We ran r2SCAN+rVV10 on a top Hf atom (originally bonded to 6 F; already out on the surface, 6.3 Å from its lattice site) carrying 1 CH3COO (the surface has 1 F fewer) on fluorinated monoclinic HfO2(-111) surface at a F coverage of 18.3 nm⁻² (1.31 nm² supercell with the surface rebuilt) (remark: the surface has many rebuilt forms, and lower ones may exist; the surface is metastable, as it has a lower form) and found that its Bader partial charge on the hafnium atom is 2.86 e, its overall QTAIM (Bader) charge of the ligands is -0.64 e, its outward relaxation of the Hf atom is -0.36 Å, its bond length from the Hf atom to its nearest bonded surface atom is 2.11 Å and its no. of Hf-surface bonds left is 3.